First-principles data

We ran DFT-r2SCAN on CoPd2CuGe2 (Pmn21, no. 31) and found that its shear modulus is 42 GPa and its Young's modulus (Y) is 117 GPa.

We ran DFT-r2SCAN on TiMn (Pm-3m) and found that its shear modulus is 53 GPa and its Young's modulus (Y) is 133 GPa.